First-principles data

HSE06 with spin-orbit coupling predicts that antiperovskite BiCa$_3$N in Pm$\bar{3}$m has a ΔE$_g$ (smallest vertical gap minus band gap, HSE06 with SOC) of 0.00 eV and a SOC-induced band gap narrowing (HSE06) of 0.42 eV. HSE06 with spin-orbit coupling gives SnCaBa in Pnma a ΔE$_g$ (smallest vertical gap minus band gap, HSE06 with SOC) of 0.05 eV and a SOC-induced band gap narrowing (HSE06) of 0.06 eV. HSE06 with spin-orbit coupling predicts that KNbMoO6 in P41 has a ΔE$_g$ (smallest vertical gap minus band gap, HSE06 with SOC) of 0.02 eV and a SOC-induced band gap narrowing (HSE06) of 0.03 eV. HSE06 with spin-orbit coupling predicts that Na3PbS in R-3m has a ΔE$_g$ (smallest vertical gap minus band gap, HSE06 with SOC) of 0.14 eV, a SOC-induced band gap narrowing (HSE06) of -0.51 eV and a HSE06 gap w/o SOC of 0.00 eV. HSE06 with spin-orbit coupling gives SnHgK$_2$ in P6$_3$/mmc a ΔE$_g$ (smallest vertical gap minus band gap, HSE06 with SOC) of 0.12 eV, a SOC-induced band gap narrowing (HSE06) of -0.37 eV and a HSE06 gap w/o SOC of 0.00 eV. HSE06 with spin-orbit coupling gives K$_7$P$_3$ in P6$_3$/mmc a ΔE$_g$ (smallest vertical gap minus band gap, HSE06 with SOC) of 0.00 eV and a SOC-induced band gap narrowing (HSE06) of 0.02 eV. HSE06 with spin-orbit coupling gives LiTl2CuSiTe4 in Ima2 a ΔE$_g$ (smallest vertical gap minus band gap, HSE06 with SOC) of 0.37 eV and a SOC-induced band gap narrowing (HSE06) of 0.24 eV. HSE06 with spin-orbit coupling predicts that PdSiS$_3$ in Cmmm has a ΔE$_g$ (smallest vertical gap minus band gap, HSE06 with SOC) of 0.23 eV and a SOC-induced band gap narrowing (HSE06) of 0.00 eV.